DFT (PBEsol) run on tetragonal MgNb2Se6 in P42/mnm, no. 136 finished: electronic density of states near the Fermi level (within about 0.4 eV) = 0.377 states/eV per atom
DFT-LDA run on trigonal Ir2PtNi in P3m1, no. 156 finished: electronic density of states near the Fermi level (within about 0.2 eV) = 1.462 states/eV per atom, ⟨vF⟩ = 3.164 10⁵ m/s
DFT (PBEsol) run on tetragonal PbTiO3 in P4mm, -1% biaxial strain in the (110) plane finished: hole conductivity effective mass (directional harmonic mean) = 0.465 m_0, energy relative to the unstrained structure = 1.615 meV atom⁻¹, average of the two in-plane principal stresses (tension taken as positive) = -1.960 GPa
DFT-LDA run on tetragonal Zn5S2Se2Te in I-4m2, no. 119 finished: elastic constant C33 = 96.51 GPa, elastic constant C44 = 42.56 GPa, Poisson's ratio (Voigt–Reuss–Hill average) = 0.309, longitudinal sound velocity vl (polycrystalline) = 4.705 km/s, transverse elastic wave velocity in the polycrystal = 2.472 km/s, Debye temperature from elastic constants = 295.8 K
DFT (r2SCAN) run on orthorhombic BaYO3 in Imma, no. 74 finished: cell volume per atom = 17 Å3/atom
DFT (PBEsol) run on tetragonal Cu3Al in P4/mmm, no. 123, -4.5% uniaxial strain along [001] (remark: without LO-TO splitting) finished: maximum zone-center phonon frequency (no LO-TO splitting) = 308 cm^-1
MACE-MPA-0 (machine-learned potential) run on monoclinic SbP4TaO10 in Pc, no. 7 finished: cell volume per atom = 15 Å3/atom
rVV10 run on MoWTe4 in P-6m2 finished: minimum optical phonon frequency ω_min at the Γ point (imaginary modes negative) = 21.96 cm^-1